Ca₂RuGe₂ in No. 12 / r2SCANh / calculated bandgap 0.00 eV
Li24AuNb7O32 in R3m / HSE / calculated bandgap 3.79 eV
Dy₂Cu₁₂Ga₅ in No. 166 / r²SCAN (remark: 4f levels left out) / calculated bandgap 0.00 eV
BaGa₂As₂ in No. 14 / HSE06 with spin-orbit coupling / calculated bandgap 1.66 eV
eulytite-type Bi₄Ge₃O₁₂ / HSE / calculated bandgap 4.97 eV [experiment: band gap = 4.1 eV (eulytite, 298 K, approximate)]
CdGeP₂ chalcopyrite / DD-RSH-CAM with spin-orbit coupling / calculated bandgap 1.70 eV [experiment: band gap = 1.8 eV (0 K)]
Au₂SnO₃ in No. 19 / HSE / calculated bandgap 1.02 eV
SmTiNi in No. 129 / r²SCAN (remark: 4f levels left out) / calculated bandgap 0.00 eV